Calculated properties

an ordered Zr0.5Ti0.5O2(100) slab [#5] (t_film = 9.7 Å) was studied in rigid-ion Morse (force field) (remark: doubtful), where its surface energy equals 1.95 J/m2.
An isolated sheet of Hf2ZrS5Te [#8] (1 monolayer) was studied in PBE+D3(BJ) (remark: doubtful: the gap is so narrow that the bands may be crossed or inverted), where its calculated band gap equals 0.02 eV.
Within optB88-vdW, an isolated sheet of Ti3SnS8 [#164] (1 monolayer) is found to have a cleavage energy of 0.42 J/m2.
A neutral W vacancy in W2MoSi6 [#21] (36-atom host supercell, chemical potentials taken from the elemental phases) was studied in PET-OMat-S (machine-learned potential), where its defect formation energy equals 2.30 eV.
a C40 tantalum digermanide(0001) slab (t_film = 13.5 Å) was studied in PBEsol, where its density of states within about 0.2 eV of the Fermi level equals 0.633 states/eV per atom.
ordered Zr0.5Ti0.5Si2 [#38] was studied in PBEsol, where its lattice constant a equals 3.605 Å, its lattice constant b equals 3.592 Å, its lattice constant c equals 14.02 Å, its density equals 4.602 g/cm³, its mean distance to the nearest neighbour equals 2.526 Å and its shortest distance between two atoms equals 2.400 Å.
Within B3LYP, HfGeSi4N8 [#160] is found to have a calculated band gap of 3.39 eV.
A neutral Te vacancy in a sheet of SiTe2 (36-atom cell) was studied in vdW-DF-C09 (remark: doubtful), where its density of states within about 0.4 eV of the Fermi level equals 0.376 states/eV per atom.